NF3 on bare hex-La2O3(0001), coverage 0.83 × 10¹⁴ cm⁻², molecular state
functional: ωB97M-V//r²SCAN+rVV10
remark: not checked against measurements; at best metastable, as a reacted form is lower in r2SCAN+rVV10
adsorption energy E_ads (negative = exothermic): -0.33 eV

bilayer of GaSe-type Ga2SSe (Se-Ga-Ga-S from the bottom) on HfS2 in AbC AccA stacking, anion positions in capital letters, lowest plane first, strained to remove the lattice mismatch
functional: rev-vdW-DF2
remark: not checked against measurements; sensitive to the choice of valence shells
interlayer distance between facing atomic planes: 3.097 angstrom

wurtzite GaN [P63mc], Mn on Ga's site next to P on N's site, charge +2, spin 1, about C3v symmetry, nucleus: Ga with 3 N at 1.92 Å and 1 P at 2.27 Å, 3.7 Å from the atom with the most spin, mean of 3 alike
functional: HSE06
remark: the isotropic part lacks core polarization
A_iso(⁶⁹Ga): 12.0 MHz
anisotropic part (A∥ − a_iso)/2 of the ⁶⁹Ga hyperfine interaction: 1.54 MHz

gaseous HfCp(OMe)3, name: (cyclopentadienyl)trimethoxohafnium
functional: G0W0@ωB97X-D3(BJ)//ωB97X-D3(BJ)
remark: not checked against measurements
binding energy of the occupied level numbered 7 from the HOMO, degenerate sets counted once: 13.9 eV
binding energy of the occupied level numbered 8 from the HOMO, degenerate sets counted once: 15.0 eV
binding energy of the occupied level numbered 9 from the HOMO, degenerate sets counted once: 15.0 eV
binding energy of the occupied level numbered 10 from the HOMO, degenerate sets counted once: 15.2 eV
binding energy of the occupied level numbered 11 from the HOMO, degenerate sets counted once: 17.7 eV
binding energy of the occupied level numbered 12 from the HOMO, degenerate sets counted once: 18.2 eV

hydroxyl-terminated wurtzite ZnO(0001) with bridging OH at a surface density of 5.6 nm⁻², surface Zn atom (bonded to 4 O; 1.2 Å below the adsorbate-free surface's top heavy atom; one of 5 alike) beside reacted SiHMe3 (split into C3H9Si (on O) and H (on Zn)), coverage 0.92 × 10¹⁴ cm⁻²
functional: HSE06 ΔSCF on r²SCAN+rVV10 geometries
remark: its lab check passed, but had no case like this; the slab has an unscreened polarization field; the slab's own field lowers the top's lines by roughly 0.2 eV against the substrate's; other products may be lower
ΔEB(Zn 2p3/2) relative to the substrate line: 0.59 eV

hydroxylated α-cristobalite SiO2(101) surface (4.9 ≡Si–OH per nm²) with HCl added at 2.5 per nm², one impact of a neutral 50 eV Ar atom, incident along the normal, on a line that passes 1.64 Å from O 0.3 Å below the top and 1.97 Å from H at the top, slab at 0 K, depths below the host's highest atom, negative above it
functional: r²SCAN molecular dynamics
remark: one trajectory, not a mean
projectile depth after 26.1 fs: -0.07 angstrom
projectile depth after 30.5 fs: 0.56 angstrom
projectile depth after 40.1 fs: 1.69 angstrom
projectile depth after 49.9 fs: 2.27 angstrom
projectile depth after 106.9 fs: 4.43 angstrom
projectile depth after 285.9 fs: 4.04 angstrom

V2N [P-31m], Sn migration by the vacancy mechanism, on V's site, paired with a vacancy of V
functional: RPBE on r²SCAN geometries
remark: not checked against measurements; activation energies built on it missed their lab check
migration energy along [001]: 3.47 eV
upper-bound activation energy for migration in three dimensions: 3.47 eV
highest transition-state energy among the impurity hops, referenced to the ground-state impurity–vacancy complex: 3.41 eV

gallium zinc oxide (amorphous, 1 Ga per 1 Zn), O atom (neighbours Ga at 1.86 Å (which has 5 O), Ga at 1.88 Å (4 O), Zn at 2.03 Å (5 O); 3.64 Å from the defect) at interstitial H (charge -1; as H on metal; nearest metals Zn at 1.6 Å, Zn at 1.8 Å, Ga at 3.1 Å, Ga at 3.2 Å and Zn at 3.3 Å)
functional: LAK on r²SCAN geometries
remark: such values missed their lab check; a learned potential made the glass; usually not the lowest form at this charge
¹⁷O quadrupolar coupling constant C_Q: 4.68 MHz
quadrupolar asymmetry: 0.53